Simulation summary

formula & space group & theory & K_0 [GPa] \\
\hline
Fe2Be & I4/mmm, #139 & DFT (r2SCAN) & 154 \\
LaFe4Al8 & I4/mmm, #139 & DFT (r2SCAN) & 107 \\
Rh2Cu & P-3m1, #164 & DFT (r2SCAN) & 235 \\
Ba3Si6O12N2 & P-3, #147 & DFT (r2SCAN) & 78 \\
Mn2Pd4AlSn & R-3m, #166 & DFT (r2SCAN) & 145 \\
Mn3O2(BO3) & Pbam, #55 & r2SCAN+U & 162 \\
Ba3(PSe4)(PO4) & P-1, #2 & r2SCAN+rVV10 & 40 \\
Ta2Ge & I4/mcm, #140 & DFT (r2SCAN) & 215 \\
MgPt2Ga2 & P-3m1, #164 & DFT (r2SCAN) & 131 \\
Ag2Se & Pnma, #62 & DFT (r2SCAN) & 63 \\
PtW7Se16 & P1 & r2SCAN+rVV10 & 48 \\
Ba2ZnP2 & Ibam, #72 & DFT (r2SCAN) & 44 \\